Relaxed structures from a DFT study of F on O's site in a stack of amorphous HfO2 between Ru(0001) electrodes

They can include metastable forms and reference structures, such as a clean host or a free molecule. Learned potentials proposed many of the starting structures, and made any amorphous part.

A periodic cell (FHf43O85Ru75), relaxed in HSE06:
204
Lattice="9.7515 0 0 0.3751 9.7442 0 0.8912 0.2495 27.3937" pbc="T T T"
Ru 4.963 1.603 0.008
Ru 2.966 3.446 0.028
Ru 9.453 0.306 0.086
Ru 2.318 0.922 0.102
Ru 7.546 2.258 0.082
Ru 5.75 4.13 0.054
Ru 8.293 4.772 0.108
Ru 9.061 7.357 0.062
Ru 1.933 8.113 0.052
Ru 0.383 2.809 0.167
Ru 6.44 1.124 2.049
Ru 4.562 3.077 2.044
Ru 2.695 5.043 2.005
Ru 5.309 5.697 2.02
Ru 0.821 6.958 2.049
Ru 3.451 7.612 2.031
Ru 6.074 8.267 2.024
Ru 3.825 0.453 2.064
Ru 9.819 4.382 2.141
Ru 7.928 6.314 2.056
Ru 8.677 8.899 2.074
Ru 1.576 9.56 2.089
Ru 9.052 1.759 2.152
Ru 1.938 2.412 2.156
Ru 7.202 3.694 2.17
Ru 9.432 0.227 4.192
Ru 2.35 0.86 4.176
Ru 4.954 1.535 4.176
Ru 7.556 2.178 4.208
Ru 0.426 2.857 4.198
Ru 3.081 3.564 4.17
Ru 5.666 4.193 4.161
Ru 8.318 4.824 4.205
Ru 1.239 5.475 4.181
Ru 3.824 6.079 4.191
Ru 6.436 6.756 4.188
Ru 9.079 7.403 4.204
Ru 1.931 8.047 4.213
Ru 4.582 8.708 4.189
Ru 7.178 9.337 4.176
Ru 1.982 2.384 6.178
Ru 3.796 0.43 6.328
Ru 6.448 1.103 6.32
Ru 9.057 1.738 6.292
Ru 4.568 3.097 6.309
Ru 7.156 3.714 6.296
Ru 9.815 4.394 6.296
Ru 7.939 6.293 6.302
Ru 0.809 6.967 6.345
Ru 3.453 7.606 6.31
Ru 6.043 8.257 6.338
Ru 8.672 8.913 6.348
Ru 1.552 9.566 6.328
Ru 2.698 5.015 6.357
Ru 5.326 5.67 6.352
Ru 0.536 2.847 8.2
Ru 5.002 1.624 8.316
Ru 7.47 2.234 8.305
Ru 3.07 3.455 8.318
Ru 5.682 4.112 8.328
Ru 1.96 8.086 8.327
Ru 9.434 0.175 8.445
Ru 2.326 0.865 8.374
Ru 8.35 4.633 8.36
Ru 1.194 5.461 8.41
Ru 6.513 6.791 8.414
Ru 9.02 7.378 8.37
Ru 4.518 8.67 8.392
Ru 7.104 9.402 8.374
Ru 3.806 6.093 8.464
O 1.87 2.435 9.793
O 8.617 3.646 10.285
O 7.636 7.164 10.261
O 6.401 0.321 10.445
O 1.213 5.35 10.597
O 9.152 0.31 10.821
Hf 9.808 2.158 10.783
O 3.663 5.954 10.775
Hf 2.07 7.355 10.889
Hf 8.851 5.581 10.966
Hf 5.624 6.401 11.049
Hf 2.758 3.926 11.133
Hf 4.442 0.282 11.163
Hf 8.071 8.833 11.496
O 4.025 2.247 11.558
O 6.93 5.039 11.623
O 9.883 7.447 11.653
O 2.965 9.085 11.673
O 5.827 8.25 11.849
O 1.126 3.146 12.16
O 3.403 4.295 12.967
O 9.162 4.987 12.953
O 7.948 7.165 13.127
O 5.287 6.154 13.169
O 2.211 7.097 13.163
O 4.413 0.394 13.295
F 9.052 1.829 13.39
O 7.614 9.602 13.384
Hf 4.324 2.523 13.711
O 6.175 3.172 13.662
Hf 7.168 4.863 13.697
Hf 9.981 6.745 13.764
Hf 2.801 9.346 13.769
O 2.167 1.624 13.882
Hf 6.19 8.006 13.925
Hf 0.802 3.052 14.303
Hf 3.546 5.939 14.319
O 10.377 8.834 14.426
O 1.433 5.065 14.574
O 4.241 8.035 14.637
Hf 8.323 0.551 14.949
O 8.556 3.939 15.215
O 6.736 6.252 15.168
O 4.219 4.299 15.288
O 4.341 1.667 15.668
O 9.537 6.68 15.823
O 9.812 1.672 15.902
O 6.443 8.753 15.857
O 2.635 9.542 15.866
O 2.581 6.805 16.142
O 1.908 3.183 16.21
O 7.253 1.57 16.274
Hf 4.622 9.527 16.463
Hf 1.125 8.367 16.572
O 8.842 8.993 16.564
Hf 1.324 5.179 16.662
Hf 7.502 7.106 16.814
Hf 4.028 3.225 16.95
Hf 7.955 3.407 17.04
O 5.933 3.619 17.705
O 5.389 6.557 17.703
Hf 0.993 1.974 17.763
O 3.067 4.837 17.808
O 9.929 3.976 17.908
O 7.855 5.387 17.874
Hf 7.428 0.336 18.048
O 5.453 0.687 18.002
O 1.049 6.724 18.084
O 3.824 8.775 18.101
O 3.003 1.869 18.247
O 1.072 9.682 18.189
Hf 3.364 6.828 18.405
O 8.542 2.01 18.485
O 7.477 8.157 18.56
Hf 6.033 5.208 19.049
Hf 4.328 0.833 19.698
Hf 9.6 5.554 19.717
O 4.311 6.029 20.068
O 2.467 7.611 20.07
O 8.624 9.8 20.11
Hf 1.05 9.058 20.244
O 1.552 4.873 20.318
O 7.38 6.165 20.257
O 8.538 3.977 20.434
O 5.537 8.778 20.423
O 10.411 1.583 20.498
O 9.522 7.478 20.451
O 6.14 1.464 20.644
O 5.735 4.071 20.686
Hf 7.466 8.132 20.754
O 3.213 9.764 20.821
Hf 8.384 2.031 20.88
O 3.62 2.51 20.913
Hf 3.157 4.57 21.391
Hf 4.04 7.789 21.429
Hf 7.081 5.049 22.025
Hf 2.037 1.459 22.136
O 5.93 6.887 22.198
Hf 5.349 2.459 22.259
O 1.247 9.291 22.259
O 7.339 3.046 22.504
O 2.951 6.272 22.476
O 8.902 5.731 22.552
O 8.885 1.298 22.813
O 2.01 3.457 22.751
O 7.733 8.603 22.786
O 3.999 1.175 23.032
O 4.772 4.266 22.95
O 4.093 8.351 23.408
Hf 9.452 9.124 23.62
O 6.951 5.352 24.125
O 1.747 1.297 24.207
O 10.386 7.428 24.188
Hf 6.189 7.472 24.179
Hf 8.004 2.235 24.448
Hf 2.662 6.92 24.376
O 6 2.38 24.46
O 9.375 3.693 24.506
Hf 9.138 5.801 24.503
Hf 3.57 0.258 24.801
Hf 1.647 3.26 24.821
Hf 5.345 4.305 24.987
O 1.613 5.342 25.12
O 4.613 6.311 25.099
O 8.469 0.414 25.237
O 3.572 3.51 25.349
O 7.923 7.355 25.254
O 5.688 9.089 25.31
O 2.657 8.606 25.456
Ru 1.997 5.636 27.343
Ru 4.699 6.335 27.322
Ru 7.426 7.004 27.334
Ru 5.485 8.983 27.379
Ru 8.151 9.666 27.366
